Calculated properties

r²SCAN+rVV10, for the best-conducting or the mean polarisation gives Li7Cu3AlGe4 in P-43m a ħω_p of the lowest plasmon (most conductive polarisation or polarisation average) of 2.02 eV. r²SCAN+rVV10 predicts that ordered MgCuSn₀.₅Ge₀.₅ in P-4m2 has a difference in %R between polarizations (λ = 633 nm) of 2 points and a red-green coordinate a* minus yellow-blue coordinate b* of 71. r2SCAN meta-GGA gives ZrWRe₂N₆ in Ama2 a mean atomic volume of 11.5 Å³ per atom. r2SCAN meta-GGA gives CoTe in P6₃/mmc a density of 8.30 g/cm^3, an E_compound − E_competing phases of 86 meV/atom, an E_coh of 3.54 eV atom⁻¹ and a total DOS at the Fermi energy of 0.31 per eV per atom. When CoTe (P63/mmc) is measured, the density is 8.77 g/cm³ (B8).